We ran DFT-r2SCAN on NiCu2Al [#10] (ε_biaxial = +3.6%, strain plane (010) in the ordered-cell basis) and found that its electronic density of states near the Fermi level (within about 0.4 eV) is 0.415 states/eV per atom. When a two-dimensional (2D) nanosheet of tetragonal bismuthyl iodide [#129] (N = 2 layers) is calculated with PBE+D3, the E_vac − E_VBM is 6.26 eV. When HfTi5N6 [#164] is calculated with DFT-PBEsol, the electronic density of states near the Fermi level (within about 0.4 eV) is 0.385 states/eV per atom. When a (11-20)-oriented surface of GeSiCSn [#160] (film thickness 7.5 Å) is calculated with DFT-PBE, the E_vac − E_VBM is 4.48 eV.